amorphous InGaZnO_x (In/Ga/Zn molar ratio 2/3/1), In atom (neighbours O at 2.07, 2.19, 2.24, 2.29, 2.48 and 2.63 Å; H at 1.91 Å; nearest metal Ga at 3.20 Å; 1.91 Å from the defect) at an O vacancy holding one H (charge +1; as H on metal; the missing O was bonded to 3 In and 1 Ga; nearest metals In at 2.3 Å, In at 2.4 Å, Ga at 2.4 Å, In at 2.5 Å and Ga at 2.8 Å); r2SCAN ΔSCF (remark: not checked against measurements; a learned potential made the glass; without the cell's charged background, about 0.2 eV higher per unit of positive charge); In 3d chemical shift in binding energy, referenced to the average of all In sites in the defect-free film 0.07 eV
orthorhombic titanium disilicide (TiSi2) (space group Fddd), rhodium diffusion via vacancies, starting from Rh_Si + V_Si, lowest-energy pair with Rh moved to the Ti site, axes a < b < c; r²SCAN (remark: not checked against measurements; activation energies built on it missed their lab check); migration energy for three-dimensional diffusion 1.45 eV; highest saddle-point energy for solute jumps, relative to the most stable solute–vacancy pair 1.45 eV
gas-phase reaction Ru(chd)(CO)2 + cyclo[NHSiH2NHSiH2] → RuH(cyclo[NSiH2NHSiH2])(chd)(CO)2, second reactant: a molecular model of a silazane ring of two Si; surface modeled: silicon nitride; chd: 1,3-cyclohexadiene; r2SCAN-D4//ωB97X-D3(BJ) (remark: not checked against measurements; the pair has a much lower bound form, so the molecule may stay on the site instead; a structure keeps a stray imaginary mode); ΔH_rxn at 298 K 14.1 kJ mol⁻¹
cubic diamond (carbon), As_C–Mg_C center, charge 0, spin 1/2, about C3v symmetry, nucleus: C with 4 C at 1.52 to 1.55 Å, 2.79 Å from the atom with the most spin, mean of 3 alike; HSE; principal ¹³C hyperfine coupling constant of smallest magnitude 7.22 MHz; principal ¹³C hyperfine coupling constant of intermediate magnitude 7.31 MHz; largest-magnitude principal value of the ¹³C hyperfine tensor 12.6 MHz; core-polarization correction to the ¹³C Fermi-contact hyperfine coupling -1.60 MHz
aqueous conversion of [La(SO4)2(H2O)7]⁻ (capped square antiprismatic, singlet, ligand bound by 2 sulfuryl O) to [La(SO4)2(H2O)5]⁻ (capped trigonal prismatic, singlet, ligand bound by 2 sulfuryl O), balanced by liquid water; ligand, in any protonation state: sulfate; PBE0-D3(BJ)/SMD//B3LYP-D4 with no outer waters (remark: not checked against measurements); standard ΔG at 25 °C -12.9 kJ mol⁻¹
the aqueous cleavage of the Si-N bond of SiF3-N(SiH3)2 (a cluster model of silicon nitride) by acid hydrolysis with H3O⁺, 6 further explicit waters, etchant at 1 mol/L, associative path; PBE0-D3(BJ)/SMD//B3LYP-D4 (remark: this method missed its lab check; the change with temperature is unreliable; probably too high, as the hydronium must stay beside the bond; ωB97M-V's Si-N barriers are far below those from measured etch rates); log10 of the reaction rate per bond in 1/s from the Eyring equation at 80 °C with 1 M etchant 5.0; log10 of the reaction rate per bond in 1/s from the Eyring equation at 160 °C with 1 M etchant 4.7
4H-carborundum, P_Si–Vac_Si center, h and k Si sites, moment 2 μB for q = +1 and 3 μB for q = 0, metastable structure for q = +1; HSE06 + one-dimensional multiphonon theory (remark: the same atoms are lower as another defect; may be a broken-symmetry spin state; the spin is unsure; such values missed their lab check badly, and real capture can be far faster); direct multiphonon-emission cross section for valence-band hole capture at room temperature, q = 0 5.5e-17 cm²; direct multiphonon-emission cross section for valence-band hole capture at 150 K, q = 0 5.6e-17 cm²; direct multiphonon-emission cross section for valence-band hole capture at 450 K, q = 0 6.8e-17 cm²; hole capture coefficient Cp at room temperature by direct multiphonon capture, initial charge state 0 5e-10 cm³/s; activation energy of the hole capture cross section near 300 K for charge state 0 0.01 eV
beta-trisilicon tetranitride, Mg_Si–H_i center, net magnetization 1 μB (q = 0), 0 μB (q = -1), metastable geometry for q = -1; HISS (remark: such values missed their lab check); PL band width W(0 K) for electron capture by the 0 state 0.71 eV
the aqueous oxidation of the Si-H bond of Si(SiH3)(OH)2-H (a cluster model of silicon) by peracetic acid with HF, 3 further explicit waters, etchant at 1 mol/L, its parts already together, an alternative to the lowest path found, one-step oxidation; r2SCAN-D4/SMD//B3LYP-D4 (remark: this method missed its lab check); Gibbs free energy barrier at 25 °C (largest rise from the reactants or any preceding minimum) 54.5 kJ mol⁻¹
chlorine-terminated Ge(001)-2×1 surface, neutral Se atom on Ge's site, cell cross-section 1.28 nm² parallel to the surface; RPBE//r2SCAN+rVV10 (remark: r2SCAN+rVV10 missed its lab check); segregation energy from layer 9 to layer 2, negative if favorable -0.41 eV; layer-9-to-layer-3 segregation energy, inter-row position, negative values favour segregation -0.17 eV; energy of the atom in the fourth layer between the dimer rows relative to the ninth layer -0.23 eV; energy of the atom in the fourth layer under a dimer row relative to the ninth layer 0.01 eV; E_seg, 9th → 6th layer (negative if favorable) -0.03 eV; E_seg from the 9th to the 1st (top) atomic layer with that site's Cl going to the gas as ½ Cl2, negative if favorable -0.18 eV
hafnium zirconate (HfZrO4) (space group Pc), N_O–Sc_Hf center, polar orthorhombic phase, Hf and Zr in alternate (001) planes, charge +1, at a 3-fold site of O, C1 symmetry, local vibrational mode: the only one, mainly a stretch of O-N; PBEsol at r2SCAN's lattice (remark: its lab check passed, but had no case like this); vibrational frequency in the harmonic approximation 985 1/cm
SiO2 on (1-100) 4H-SiC, C atom (bonded to 3 Si at 1.84 Å; 5.8 Å from the defect's centre; 1.2 Å into the 4H-SiC from the interface) at interstitial C (charge +1; spin moment 1 μB; 3.5 Å into the amorphous SiO2 from the interface) in a stack; HSE (remark: one small model of the interface; atoms move off their sites); net charge on C from ground-state IAO population analysis -0.83 e
cubic rhodium aluminide (RhAl) (space group Pm-3m), Sc_Al center; RPBE on r2SCAN geometries (remark: not checked against measurements); defect formation energy of dissolved Sc, chemical potentials fixed by bulk Sc and bulk Al 0.13 eV
hydrogen interstitial (H_i) in amorphous In-Ta oxide with In:Ta = 5:1, site-averaged; HSE (remark: a learned potential made the glass; not checked against measurements; the RPA puts such levels lower in energy; single trapped electrons weren't searched, and may be lower in hybrids; some of its traps are shallow in r2SCAN, and may ionise in a larger cell); (1+/1-) level's depth below the conduction band minimum -0.53 eV; energy separation EC − ET for the +1/-1 transition, each charge state having made any downhill hop -0.57 eV
reaction Ru(cyclo[CH2CHCHCHCHCH])* → Ru* + cyclo[CH2CHCHCHCHCH]* on Ru(0001) precovered with 3.9 CO per nm², 1.02 nm² of surface per periodic cell; harmonic transition-state theory on rev-vdW-DF2 (remark: this method missed its lab check on clean surfaces' barriers; DFT didn't follow the whole path); log₁₀ of the forward rate constant kf (s⁻¹) at 200 °C 4.1; log₁₀ of the forward rate constant kf (s⁻¹) at 300 °C 5.4; log₁₀ of the forward rate constant kf (s⁻¹) at 400 °C 6.3; log10 kb (s⁻¹ per site, unit coverages) at 300 °C 1.7
dissociation (CH3)3CNH2* → (CH3)3CNH* + H* on the Mo(110) surface precovered with 1.1 toluene molecules per nm², 1.75 nm² of surface per periodic cell; r2SCAN+rVV10//rev-vdW-DF2 (remark: the same calculation in rev-vdW-DF2 missed its lab check on clean surfaces' barriers); reaction barrier measured from the adsorbed reactant 0.61 eV